First-principles data

AlInSbAs [Pmm2], in the unit cell of InGaSbAs; sX-LDA; calculated band gap E_g: 0.59 eV
LiAs3O8 [C2/m], (001) biaxial strain, ε = -1.5%; HSE06; calculated band gap E_g: 3.38 eV
Mo3V [Fm-3m], 2.5 GPa; HSE06; calculated band gap E_g: 0.00 eV
Ni5S [C2/m]; optB86b-vdW; calculated band gap E_g: 0.00 eV
Pt3ZrTeSe7 [P3m1], at 1 GPa; mBEEF; calculated band gap E_g: 0.00 eV
CsPbBr3 [P4/mbm], -1% uniaxial strain along [001]; HSE06; calculated band gap E_g: 2.52 eV
C3ClN [P21/m]; rev-vdW-DF2; calculated band gap E_g: 3.52 eV
SnPbSeTe [P2/m]; HSE06; calculated band gap E_g: 0.00 eV
Ge2SeS3 [Pmc2_1]; HSE06 (remark: doubtful); calculated band gap E_g: 0.26 eV
Al3Ti2Hf2 [P6/mmm], uniaxial strain ε = +1.5% along [1-100]; SCAN+rVV10; calculated band gap E_g: 0.00 eV
Ca2Ti2As2OCl2 [I4/mmm], -1.5% biaxial strain in the (001) plane; PBEsol; calculated band gap E_g: 0.00 eV
HgZnCdMgTe4 [Pmm2], uniaxial strain ε = -2% along [010]; HSE06; calculated band gap E_g: 1.41 eV
ZnHgMg2S4 [I-42m]; SCAN+rVV10; calculated band gap E_g: 2.08 eV
Y3Cu2In3 [P-62m]; HISS; calculated band gap E_g: 0.00 eV
TiLa2MgO6 [R-3]; RS-DDH; calculated band gap E_g: 5.25 eV
Ag7Nb [Fm-3m]; SCAN; calculated band gap E_g: 0.00 eV
Ru3MnW2 [P4/mmm]; mBEEF (remark: not the ground state); calculated band gap E_g: 0.00 eV
Pb4SrTe2Se3 [Cm]; WC; calculated band gap E_g: 1.02 eV
PdCoZr4P2 [Pm]; r²SCAN; calculated band gap E_g: 0.00 eV
Co2FeHf3 [P-3m1], +4.5% [11-20]/[1-100] shear strain; PBEsol+DMFT; calculated band gap E_g: 0.00 eV
CdSrK2Sb2 [P-4m2]; MS2; calculated band gap E_g: 0.87 eV
C3H12AlN [R3m], in the unit cell of C3H12GaN; HSE06+D3(BJ); calculated band gap E_g: 6.66 eV
ZrTe [P63mc]; SCAN; calculated band gap E_g: 0.00 eV
RbAgF3 [I4/mcm]; WC; calculated band gap E_g: 0.00 eV
C6H3F3 [C2/c], at 1.5 GPa; HSE12; calculated band gap E_g: 5.78 eV
Pt2HfSSe5 [P3m1]; MN12-SX; calculated band gap E_g: 0.83 eV
Ga4CdP4Se [R3m], in the unit cell of CdGa4As4Se; PBEsol; calculated band gap E_g: 0.57 eV
cadmium zirconate [R-3], in the unit cell of NiZrO3; HSE12s; calculated band gap E_g: 5.78 eV
Mn4BC [P4/mbm]; HSE12s; calculated band gap E_g: 0.00 eV
Mn3V6TiZr2 [Immm], uniaxial strain ε = +0.5% along [001]; r2SCAN+rVV10; calculated band gap E_g: 0.00 eV
Si6C5Sn [P3m1], 0.5 GPa; GFN1-xTB (tight binding); calculated band gap E_g: 0.00 eV
Al8P4As3Sb [P3m1]; r2SCANh; calculated band gap E_g: 1.09 eV